crystal, symmetry, system, method, remark, result
Ba2PtNi3, R-3m, "+2% uniaxial strain along [0001], other dimensions held", PET-OMat-S (machine-learned potential), -, "energy relative to the unstrained cell 2.899 meV/atom; uniaxial stress, positive in tension 2.319 GPa"
InAl2Cu4BS8, C2, -0.5% (001) biaxial strain, DFT-r2SCAN, -, lattice constant a 7.385 Å; lattice constant b 10.29 Å; lattice constant c 7.484 Å; density 4.031 g/cm³; mean distance to the nearest neighbour 2.179 Å; shortest distance from Cu to its first shell of neighbours 2.264 Å
AlZnBa2, Imm2, -, DFT-r2SCAN, doubtful, density of states within about 0.2 eV of the Fermi level 0.715 states/eV per atom
PdFeSe4, R-3, -, DFT-PBEsol, -, formation energy -0.33 eV per atom
CdHgZn2Te4, Pm, -2.4% biaxial strain in the (001) plane, Stillinger-Weber (force field), -, volume 30.1 Å³ per atom
Zn2Ru4VNb, P4/mmm, uniaxial [110] strain of +1%, DFT (LDA), -, density of states within about 0.2 eV of the Fermi level 0.654 states/eV per atom
NbMg3O4, Cmmm, -, DFT-PBEsol, -, elastic Debye temperature 731.4 K
ScInN2, P3m1, -, DFT-PBEsol, -, calculated band gap 0.87 eV
Ni3V4, P6/mmm, -, BEEF-vdW, -, formation energy -0.15 eV per atom
ordered Ge0.75Si0.25, P2_1/m, -1% (001) biaxial strain, CHGNet 0.3.0 (machine-learned potential), without LO-TO splitting, highest zone-center phonon frequency 458 cm⁻¹
BaAl2TiO6, R-3, R-3 order with 33% unlike pairs, DFT-HSE06, -, energy relative to the R-3 order with 67% unlike pairs 64.38 meV/atom
Ge6SnTe8, R-3, "[11-20], [0001] shear strain component = +1.5%", r2SCAN0, -, calculated band gap 0.89 eV